compound, space group, case, experiment, functional, remark, work function Φ [eV]
tetragonal YbGa2Al2, I4/mmm, "(1 0 0) slab, d_slab = 6.2 Å", -, HSE06, -, 4.3
cubic MnNiSn, F-43m, "(1 1 0) slab, d_slab = 6.1 Å", -, PBEsol, -, 4.4
LaSc2Al3, -, "(110) film, about 12 Å thick (on the ordered crystal's own axes), with Ga for the outermost Al", -, r2SCAN, -, 3.3
orthorhombic GeSiCSn, Pmm2, "(1 0 0) slab, d_slab = 16.2 Å", -, r2SCAN+SOC, doubtful, 4.8
trigonal Ti6NO2, P-31m, "(11-20) slab, d_slab = 5.1 Å", -, PBEsol+U, -, 3.5
rutile vanadium(IV) oxide, -, "(1 1 0) slab, d_slab = 6.4 Å", VO2 (P21/c): work function = 4.81 eV, PBEsol, -, 5.3
HfTaS3Se, Pm, "sheet, 2 layers", -, r2SCAN+D3(BJ), doubtful, 5.2
BaNiRuGe2, I-4m2, "(100) surface, 8.1 Å film", -, HSE06, -, 3.4